Ag$_2$CdS$_2$SeSnTe [#8] (uniaxial strain ∥ [010]: +1.2%) was studied in DFT-HSE06, where its longest distance from S to its first shell of neighbours equals 2.619 Å and its mean transverse strain equals -0.392 %.
Within r2SCAN+rVV10, MoS$_2$Se$_2$Sn [#6] (at p = 4 GPa) is found to have a longest distance from S to its first shell of neighbours of 2.394 Å and a change in volume of -8.978 %.
Within r2SCAN+D3(BJ), Mo$_3$S$_8$Zr [#44] ((010) in-plane biaxial strain of +1%) is found to have a longest distance from S to its first shell of neighbours of 2.584 Å and a strain normal to the (010) plane of -0.355 %.
Ag$_2$SSe$_5$Ta$_2$ [#8] (uniaxial strain ∥ [010]: +1%) was studied in DFT-r2SCAN, where its longest distance from S to its first shell of neighbours equals 2.692 Å and its mean transverse strain equals -0.211 %.
Ag$_3$PS$_4$ [#31] (uniaxial strain ∥ [010]: -1.2%) was studied in DFT-r2SCAN, where its longest distance from S to its first shell of neighbours equals 2.066 Å and its mean transverse strain equals 0.790 %.
C$_6$Cl$_4$S$_4$ [#14] (uniaxial strain ∥ [001]: +2.4%) was studied in r2SCAN+D3(BJ), where its longest distance from S to its first shell of neighbours equals 1.759 Å and its mean transverse strain equals -1.228 %.
ReSnTeS₂Se [Cm] (-1.5% biaxial strain in the (010) plane) was studied in DFT-r2SCAN, where its longest distance from S to its first shell of neighbours equals 2.577 Å and its strain normal to the (010) plane equals 0.465 %.
Within rev-vdW-DF2, ClHoS [#59] (at p = 8 GPa) is found to have a longest distance from S to its first shell of neighbours of 2.668 Å and a change in volume of -15.88 %.
Within HSE06+D3, PSF3 [Pmn21] (at 6 GPa) is found to have a longest distance from S to its first shell of neighbours of 1.848 Å and a change in volume of -27.60 %.
Ag$_3$AuK$_4$S$_8$Zr$_2$ [#5] (uniaxial strain ∥ [001]: +1.6%) was studied in DFT-PBEsol, where its longest distance from S to its first shell of neighbours equals 2.550 Å and its mean transverse strain equals -0.510 %.
Within DFT-r2SCAN, BeHg$_4$S$_2$Se$_3$ [#44] (at p = 2 GPa) is found to have a longest distance from S to its first shell of neighbours of 2.539 Å and a change in volume of -3.160 %.
Pb$_2$SSnSrTe$_3$ [#6] (uniaxial strain ∥ [100]: -1%) was studied in DFT-HSE06, where its longest distance from S to its first shell of neighbours equals 3.064 Å and its mean transverse strain equals 0.315 %.
Within HSE06+D3, S [#15] (at p = 6 GPa) is found to have a longest distance from S to its first shell of neighbours of 2.114 Å and a change in volume of -27.61 %.
Within DFT-HSE06, Li2HgGeS2Se2 [Fmm2] is found to have a longest distance from S to its first shell of neighbours of 2.623 Å.
C$_6$Cl$_2$N$_4$S$_2$ [#14] (at p = 6 GPa) was studied in HSE06+D3, where its longest distance from S to its first shell of neighbours equals 1.580 Å and its change in volume equals -21.91 %.
Within DFT-r2SCAN, CsGeS$_5$Ta [#2] (at p = 3 GPa) is found to have a longest distance from S to its first shell of neighbours of 2.529 Å and a change in volume of -12.88 %.
Ag$_4$In$_4$S$_3$Se$_5$ [#1] ((001) in-plane biaxial strain of -2%) was studied in DFT-HSE06, where its longest distance from S to its first shell of neighbours equals 2.597 Å and its strain normal to the (001) plane equals 2.317 %.
H$_2$KO$_6$RbS$_2$ [#1] was studied in DFT-HSE06, where its longest distance from S to its first shell of neighbours equals 1.622 Å.
Within r2SCAN+rVV10, NbSTe [#8] (at p = 1.5 GPa) is found to have a longest distance from S to its first shell of neighbours of 2.527 Å and a change in volume of -3.809 %.
C$_{28}$H$_{30}$O$_2$S$_2$ [#2] (at p = 3 GPa) was studied in r2SCAN+D3(BJ), where its longest distance from S to its first shell of neighbours equals 1.739 Å and its change in volume equals -13.96 %.
Within DFT-r2SCAN, Cd$_2$Mn$_2$SSe$_3$ [#1] (uniaxial strain ∥ [001]: -1.2%) is found to have a longest distance from S to its first shell of neighbours of 2.557 Å and a mean transverse strain of 0.431 %.
Within DFT-PBEsol, InBiS2 [C2/m] (at 3 GPa) is found to have a longest distance from S to its first shell of neighbours of 2.720 Å and a change in volume of -4.696 %.
C$_{17}$H$_{22}$O$_5$S [#1] (at p = 1.5 GPa) was studied in rVV10, where its longest distance from S to its first shell of neighbours equals 1.847 Å and its change in volume equals -7.596 %.
Within DFT-r2SCAN, SSc$_4$Zr [#15] (at p = 0.5 GPa) is found to have a longest distance from S to its first shell of neighbours of 2.541 Å and a change in volume of -0.717 %.
Br$_4$C$_4$S$_3$ [#2] was studied in HSE06+D3, where its longest distance from S to its first shell of neighbours equals 1.727 Å.
C$_{14}$H$_8$S$_2$ [#14] (at p = 2 GPa) was studied in HSE06+D3, where its longest distance from S to its first shell of neighbours equals 1.712 Å and its change in volume equals -12.26 %.
In3S4 [Cmmm] (-2% uniaxial strain along [010]) was studied in DFT-r2SCAN, where its longest distance from S to its first shell of neighbours equals 2.749 Å and its mean transverse strain equals 0.571 %.
stibnite (S$_3$Sb$_2$) was studied in r2SCAN+D3(BJ), where its longest distance from S to its first shell of neighbours equals 2.673 Å.
Within r2SCAN+rVV10, Mo$_4$SSe$_3$Te$_4$ [#8] (at p = 6 GPa) is found to have a longest distance from S to its first shell of neighbours of 2.414 Å and a change in volume of -9.848 %.
AgCu$_2$O$_{10}$S$_2$ [#12] (uniaxial strain ∥ [010]: -2%) was studied in DFT-r2SCAN, where its longest distance from S to its first shell of neighbours equals 1.496 Å and its mean transverse strain equals 0.440 %.
B$_2$Cu$_2$S$_3$Se [#7] (uniaxial strain ∥ [100]: -3%) was studied in DFT-r2SCAN, where its longest distance from S to its first shell of neighbours equals 1.981 Å and its mean transverse strain equals 0.827 %.
Within DFT-HSE06, CdHg3Mg4S2Se6 [Cm] (-1% uniaxial strain along [010]) is found to have a longest distance from S to its first shell of neighbours of 2.591 Å and a mean transverse strain of 0.345 %.